Calculations on the Ti–N bond-breaking step in wet etching of surface-oxidized titanium nitride by aqueous HF with H3O⁺ (Ti(OH)3-NH2 cluster) (3 additional explicit water molecules, 1 M preassociated etchant, incoming ligand binds to the metal first) with r2SCAN-D4/SMD//B3LYP-D4 (remark: this method missed its lab check; the metal has fewer neighbors than in many solids, so may react far more easily than its film; the metal may hold too few waters; ωB97M-V's barriers on metals are below measured ones) yield a ΔG‡(25 °C, largest rise from reactants or any earlier minimum) of 39.9 kJ/mol and a per-bond log10 TST rate (rate in s⁻¹) for 1 M preassociated etchant at T = 25 °C of 5.8. With B3LYP-D4/C-PCM, we obtain for the second intermediate in the aqueous cleavage of the Si-Si bond of SiF3-Si(SiH3)3 (a cluster model of silicon) by OH⁻ (3 further explicit waters, etchant at 1 mol/L, associative path; at this point: with the bond broken and a new group on the center) a Si–Si(leaving group) distance of 4.782 angstrom, a Si-O bond length (entering group) of 1.576 angstrom and an entering group–reaction centre–leaving group bond angle of 63 degrees. Calculations on a self-supporting film (orientation (10-10), thickness 0.84 nm) of MoP (P-6m2) (asymmetric slab of 6 atomic layers, ordered Cl adlayer of 9.7 atoms/nm² on the P-terminated top surface, T = 300 K, transport along [1-210]) with PBEsol on rescaled r2SCAN geometries (remark: not checked against measurements; the adsorbed atoms are so close that they probably repel and overlap) yield a width-normalised Sharvin conductance GSh/W of 7.53 G₀/nm, a ballistic conductance per unit area of 0.699 ×10¹⁵ S/m², a (G_bal/A)/(G_bal/A)_bulk of 1.11, a conductivity normalised by its bulk value at the same constant τ of 0.686 and a G_bal/G_bal,clean along the same crystal direction of 0.948. With DD-PBE0 on HSE06 geometries, we obtain for a N interstitial defect (N_i) in ordered Hf0.5Zr0.5O2 (Pc) (polar orthorhombic phase, Hf and Zr in alternate (001) planes, charge +2, spin 1/2, about C1 symmetry, nucleus: N with 2 O at 1.31 to 1.37 Å, 1 Zr at 2.16 Å and 1 Hf at 2.37 Å, part of the defect and with the most spin) a ¹⁴N Fermi contact hyperfine constant of 34.9 MHz, a ¹⁴N dipolar HFCC A_dip (A∥ = A_iso + 2A_dip) of 36.0 MHz, a ¹⁴N nuclear quadrupole coupling constant of 4.84 MHz and a local spin population from Voronoi analysis of 0.573 electrons. Calculations on wurtzite GaN with Sc on 50% of the cation sites (stress-free, one quasi-random Ga24Sc24N48 cell) with PBEsol (remark: not checked against measurements) yield an electromechanical coupling factor kt² of 27.0 %. With rev-vdW-DF2, we obtain for Rh in place of one Si atom 0.6 Å below the Si-terminated C54-TiSi2(111) surface (axes a < b < c, Rh relaxes off the site) (remark: this method missed its lab check on pure metals; the clean surface is partly reconstructed; metastable, as a structure with a displaced host atom lies lower) a Rh-for-Si substitution energy vs. solid rhodium and silicon of 0.52 eV and an E_seg (vs. equivalent site 4.4 Å deep, negative when this site is preferred) of 0.00 eV. With HISS, we obtain for a peroxide O-O bond arising from self-trapping of holes (net charge +2) in amorphous In-Ga-Zn-O with [In]:[Ga]:[Zn] = 3:1:2 (on atoms within a few Å of an O site at the top of the valence band, originally bonded to Zn at 1.95 Å, Zn at 2.00 Å, In at 2.08 Å, Zn at 2.39 Å, Fermi level at the conduction band minimum, against the perfect film) (remark: a learned potential made the glass; not checked against measurements, and a related check on crystals missed; one site in one model) a formation energy of the defect in the +2 charge state of 2.90 eV. With r2SCAN on r2SCAN+rVV10 geometries, we obtain for a Cl atom (bonded to 3 W of the surface; one of 3 alike) of reacted MoCl5 (split into Cl2Mo (on W) and 3 × Cl (on W)) on bare W(110) (coverage 0.88 per nm²) (remark: other products may be lower) a ground-state Bader charge of Cl of -0.63 e, a net Bader charge of the core-ionized chlorine atom, core-hole charge included of -0.12 e, an adsorbate Bader electron gain in the core-hole state (overstates charge transfer) of 0.56 and a range of initial-state Cl 2p3/2 core-level shifts among like atoms (max − min) of 0.07 eV.